Calculated properties

According to ωB97M-V/SMD//B3LYP-D4, the aqueous cleavage of the Si-Si bond of Si(SiH3)F2-SiH3 (a cluster model of silicon) by water (6 further explicit waters, in pure water, associative path) (remark: this method missed its lab check; the change with temperature is unreliable) has a Gibbs free energy of activation ΔG‡ at 80 °C for the greatest climb from the reactants or any previously reached minimum of 76.2 kJ mol⁻¹, a log10 of the pseudo-first-order Eyring rate constant per bond in s⁻¹ at 80 °C in pure water of 1.6, a Gibbs free energy of activation ΔG‡ at 160 °C for the greatest climb from the reactants or any previously reached minimum of 90.9 kJ mol⁻¹ and a log10 of the pseudo-first-order Eyring rate constant per bond in s⁻¹ at 160 °C in pure water of 2.0.

According to ωB97M-V/SMD//B3LYP-D4, the cleavage of the Al–Sb bond by HCl in water for the AlCl2(H2O)-SbH2 cluster model of AlSb (with 3 extra waters treated explicitly, 1 mol L⁻¹ preassembled etchant, direct pathway involving no adduct) (remark: this method missed its lab check; the change with temperature is unreliable; the metal has fewer neighbors than in many solids, so may react far more easily than its film; the metal may hold too few waters; ωB97M-V's barriers on metals are below measured ones) has a Gibbs free energy of activation ΔG‡ at 80 °C for the greatest climb from the reactants or any previously reached minimum of 64.1 kJ mol⁻¹ and a common logarithm of the transition-state theory (TST) rate per bond per second with 1 molar pre-associated etchant at 80 °C of 3.4.

According to ωB97M-V/SMD//B3LYP-D4, the aqueous oxidation of the Si-As bond of SiH2(OH)-AsH2 (a cluster model of arsenic-doped silicon) by peracetic acid with HF (3 further explicit waters, etchant at 1 mol/L, its parts already together, multistep oxidation) (remark: this method missed its lab check; the change with temperature is unreliable) has a Gibbs free energy of activation ΔG‡ at 80 °C for the greatest climb from the reactants or any previously reached minimum of 98.8 kJ mol⁻¹ and a common logarithm of the transition-state theory (TST) rate per bond per second with 1 molar pre-associated etchant at 80 °C of -1.7.

At the ωB97M-V/SMD//B3LYP-D4 level, the aqueous cleavage of the Ge-Ge bond of Ge(OGeH3)2(GeH3)-GeH3 (a cluster model of germanium under its native oxide) by HF (3 added explicit waters, c(etchant) = 1 mol/L, along the associative path) (remark: this method missed its lab check; the change with temperature is unreliable; rough, as its top isn't a saddle; ωB97M-V's barriers for Ge and SiGe are far above those from measured etch rates) shows a Gibbs free energy of activation ΔG‡ at 80 °C for the greatest climb from the reactants or any previously reached minimum of 134.6 kJ mol⁻¹ and a log10(k_Eyring/s⁻¹) per bond at 80 °C with 1 mol/L etchant of -7.0.

At the ωB97M-V/SMD//B3LYP-D4 level, Si–Si cleavage through H3PO4-assisted water attack on SiF3-SiH3 (a molecular model of silicon) in aqueous solution (3 added explicit waters, c(etchant) = 1 mol/L, along the associative path) (remark: this method missed its lab check; the change with temperature is unreliable) shows a Gibbs free energy of activation ΔG‡ at 80 °C for the greatest climb from the reactants or any previously reached minimum of 129.9 kJ mol⁻¹, a log10(k_Eyring/s⁻¹) per bond at 80 °C with 1 mol/L etchant of -6.3, a Gibbs free energy of activation ΔG‡ at 160 °C for the greatest climb from the reactants or any previously reached minimum of 146.5 kJ mol⁻¹ and a log10(k_Eyring/s⁻¹) per bond at 160 °C with 1 mol/L etchant of -4.7.

At the ωB97M-V/SMD//B3LYP-D4 level, the aqueous cleavage of the Si-O bond of SiF3-OSi(OH)3 (a cluster model of SiO2) by water (6 further explicit waters, in pure water, associative path) (remark: this method missed its lab check; the change with temperature is unreliable) shows a Gibbs free energy of activation ΔG‡ at 80 °C for the greatest climb from the reactants or any previously reached minimum of 30.0 kJ mol⁻¹, a log10 of the pseudo-first-order Eyring rate constant per bond in s⁻¹ at 80 °C in pure water of 8.4, a Gibbs free energy of activation ΔG‡ at 160 °C for the greatest climb from the reactants or any previously reached minimum of 47.7 kJ mol⁻¹ and a log10 of the pseudo-first-order Eyring rate constant per bond in s⁻¹ at 160 °C in pure water of 7.2.

According to ωB97M-V/SMD//B3LYP-D4, the HfF3-NHHf(OH)3 + H3O⁺ acid hydrolysis reaction (aq, Hf–N cleavage, cluster model of oxidized Hf nitride surface) (hydrolysis in 1 M etchant with 3 extra explicit solvent waters) (remark: this method missed its lab check; the change with temperature is unreliable; the metal has fewer neighbors than in many solids, so may react far more easily than its film; the metal may hold too few waters; ωB97M-V's barriers on metals are below measured ones; forms with a further bridge, which can be much lower, were left out) has a Gibbs free energy of activation ΔG‡ at 80 °C for the greatest climb from the reactants or any previously reached minimum of 74.3 kJ mol⁻¹, a log10(k_Eyring/s⁻¹) per bond at 80 °C with 1 mol/L etchant of 1.9, a Gibbs free energy of activation ΔG‡ at 160 °C for the greatest climb from the reactants or any previously reached minimum of 74.4 kJ mol⁻¹ and a log10(k_Eyring/s⁻¹) per bond at 160 °C with 1 mol/L etchant of 4.0.

According to ωB97M-V/SMD//B3LYP-D4, Si–Cl bond cleavage in SiH3-Cl by HF in aqueous solution (3 added explicit waters, c(etchant) = 1 mol/L, along the associative path) (remark: this method missed its lab check; the change with temperature is unreliable) has a Gibbs free energy of activation ΔG‡ at 80 °C for the greatest climb from the reactants or any previously reached minimum of 35.5 kJ mol⁻¹ and a log10(k_Eyring/s⁻¹) per bond at 80 °C with 1 mol/L etchant of 7.6.

According to ωB97M-V/SMD//B3LYP-D4, GeH2(OH)-GeH3 + HF + H3O⁺ in water, Ge-Ge bond cleavage (cluster model of germanium) (with 3 extra waters treated explicitly, 1 mol L⁻¹ preassembled etchant, direct pathway involving no adduct) (remark: this method missed its lab check; the change with temperature is unreliable; ωB97M-V's barriers for Ge and SiGe are far above those from measured etch rates) has a Gibbs free energy of activation ΔG‡ at 80 °C for the greatest climb from the reactants or any previously reached minimum of 163.8 kJ mol⁻¹ and a common logarithm of the transition-state theory (TST) rate per bond per second with 1 molar pre-associated etchant at 80 °C of -11.4.

At the ωB97M-V/SMD//B3LYP-D4 level, the attack of the HO2⁻ anion on the Si-N bond of the silicon nitride model cluster SiH(OH)2-NHSiH3 in aqueous solution, cleaving it with the O-O bond of the anion preserved (3 added explicit waters, c(etchant) = 1 mol/L, along the associative path) (remark: this method missed its lab check; the change with temperature is unreliable; ωB97M-V's Si-N barriers are far below those from measured etch rates) shows a Gibbs free energy of activation ΔG‡ at 80 °C for the greatest climb from the reactants or any previously reached minimum of 37.4 kJ mol⁻¹ and a log10(k_Eyring/s⁻¹) per bond at 80 °C with 1 mol/L etchant of 7.3.

At the ωB97M-V/SMD//B3LYP-D4 level, aqueous-phase scission of the silicon–germanium bond in SiH2(OH)-Ge(SiH3)3 (a molecular model for SiGe) by the HF2⁻ ion (3 added explicit waters, c(etchant) = 1 mol/L, along the associative path) (remark: this method missed its lab check; the change with temperature is unreliable; rough, as its top isn't a saddle; ωB97M-V's barriers for Ge and SiGe are far above those from measured etch rates) shows a Gibbs free energy of activation ΔG‡ at 80 °C for the greatest climb from the reactants or any previously reached minimum of 45.7 kJ mol⁻¹ and a log10(k_Eyring/s⁻¹) per bond at 80 °C with 1 mol/L etchant of 6.1.

According to ωB97M-V/SMD//B3LYP-D4, the aqueous cleavage of the Si-O bond of Si(CH3)2(OH)-OSi(OH)3 (a cluster model of a low-k organosilicate) by HF2⁻ with NH4⁺ (3 further explicit waters, etchant at 1 mol/L, its parts already together, associative path) (remark: this method missed its lab check; the change with temperature is unreliable) has a Gibbs free energy of activation ΔG‡ at 80 °C for the greatest climb from the reactants or any previously reached minimum of 81.5 kJ mol⁻¹ and a common logarithm of the transition-state theory (TST) rate per bond per second with 1 molar pre-associated etchant at 80 °C of 0.8.